Crystal & Space group & Functional & Theoretical onset above band gap [eV] & Onset of direct absorption at 10 per μm [eV] & Direct absorption at 589 nm [per μm] & Efficiency of an ideal solar cell 0.5 μm thick by direct absorption [%] \\
\hline
Ag$_{4}$BaSe$_{3}$ & Cmcm & r²SCAN shifted to the HSE06 gap & 0.07 & 2.19 & 8.6 & 24.1 \\